First-principles data

Fe2N3V [P3m1], Mn_V, 1 out of 4 by PBEsol -> substitution energy E_sub 0.9 eV
MnP-type palladium monogermanide [Pnma], Ge_i[0], in the germanium-rich limit, using a cell of 32 atoms by PBEsol -> formation energy E_f 2.9 eV
fcc aluminum (311) surface, 3.6 Å thick film by PET-OMAD-S (machine-learned potential) -> γ_surf 1.2 J/m2 [lab value: Al (Fm-3m): mean surface energy 1.14 J/m² (in ultra high vacuum or helium)]
AgTi2Zn (110) surface [P4/mmm], 8.0 Å thick film by LDA (remark: doubtful: it includes the strain energy of another functional's geometry) -> γ_surf 2.0 J/m2
Br4CsI2NaPd [I-4m2] by rev-vdW-DF2 (remark: doubtful: the cell and its end members may not have kept one structure) -> energy relative to the composition-weighted average of Cs2PdI2Br4 and Na2PdI2Br4 in their I4/mmm forms 4.207 meV atom⁻¹
Co3Ge5Ni5Si3 [Pm] by PBE -> average nearest-neighbor distance around Ni (CN = 10) 2.549 Å, average nearest-neighbor distance around Co (CN = 10) 2.540 Å
CaO6PbSrTi [I-4] by PBEsol -> formation energy -2.5 eV per atom
Sn4GeSi3 [Pmm2], As substituting for Si (site 1 of 3), 8.33% As by PBE -> lattice parameter along the a axis 4.335 Å, unit-cell edge length b 4.319 Å, c-axis lattice parameter 12.18 Å, average distance from the dopant site to its 4 nearest neighbors 2.660 Å, change in average atomic volume 0.813 %
ordered Zn0.25Cd0.75S [P-43m], V_S[0], 32-atom simulation cell, with respect to the elemental phases by PBEsol -> formation energy E_f 2.5 eV
ZrSnN2Cl2 [Pmm2] by PET-MAD-S 1.6+D3(BJ) (machine-learned potential) -> maximum zone-centre phonon frequency ω_max of the modelled cell 750.8 1/cm
VW2Si6 [C2/m] by MACE-MPA-0 (machine-learned potential) -> formation energy -0.4 eV per atom
zirconium disilicide (110) surface [Fddd], 4.4 Å thick film by PBEsol -> workfunction 3.3 eV [lab value: ZrSi2 (Cmcm): work function 3.95 eV]
ordered AlP0.25As0.75 [Pmm2] by PBE -> volume 23 Å^3/atom
SnSiO4 [P-421m] by HSE06@PBE -> calculated lowest direct band-gap energy E_dir 3.926 eV
CaCuO2 [P4/mmm] by AM05 -> DOS near E_F (about ±0.4 eV) 0.205 states/eV per atom
Te8S [C2] by PBEsol -> lattice parameter along the a axis 7.361 Å, unit-cell edge length b 4.314 Å, c-axis lattice parameter 17.39 Å, density 6.330 g cm⁻³, average nearest-neighbour interatomic distance 2.772 Å, interaxial angle β in the conventional cell 90.26 °